We ran r2SCAN+rVV10 on the reaction Ge-O-H* + ZnEt2 → Ge-O-ZnEt* + C2H6 (next cycle's ligand exchange; following O-H* + GeCl4 → O-GeCl3* + HCl and then O-GeCl3* + H2O → O-GeCl2(OH)* + HCl and then O-GeCl2(OH)* + H2O → O-GeCl(OH)2* + HCl and then O-GeCl(OH)2* + H2O → O-Ge(OH)3* + HCl; the grafted Ge is bonded to one O of the surface) on α-cristobalite SiO2(101) slab with 4.9 single Si–OH groups per square nanometer of surface (1.63 nm² cell) (remark: this method missed its lab check on barriers; other bonds change too) and found that its reverse barrier (from the adsorbed products) is 1.86 eV.
We ran HSE06-D3(BJ)//r2SCAN+rVV10 with a ωB97M-V cluster correction on the etch step (*Si)2(*SiH)Si• + IF5(g) → (*Si)2(*SiH)SiF + IF4(g) (the dangling bond taking F from IF5) on dimerized Si(100)-(2×1) with one terminal Si-H bond per dimer atom (1.18 nm² cell) (remark: r2SCAN+rVV10 missed its lab check on barriers; other bonds change too; semilocal DFT tends to lower or remove radicals' barriers) and found that its reverse barrier (from the adsorbed products) is 3.63 eV and its overall barrier (largest rise from any state to a later one, desorption included) is 1.72 eV.
When an O3≡Si• dangling bond near the SiO2/Si(110) interface (4.3 Å into the amorphous SiO2 from interface 2, total charge 0, reaction: Si-H + HF → Si-F + H2) is calculated with RPBE (remark: one path at one site in one model; not checked against measurements), the reverse barrier is 2.49 eV.
We ran HSE06-D3(BJ)//r2SCAN+rVV10 on the reaction NH2* + H* → NH* + H2(g) (elimination from an adsorbed fragment; the group's H leaves with the other site's H) at two bonded surface atoms (Al-NH2 and N-H) on otherwise uncovered (10-10) surface of AlN (1.23 nm² cell) (remark: not checked against measurements; a structure isn't fully relaxed; other bonds change too; the path's product lies well above the lowest; the surface rearranged as it relaxed) and found that its reverse barrier (from the adsorbed products) is 1.41 eV.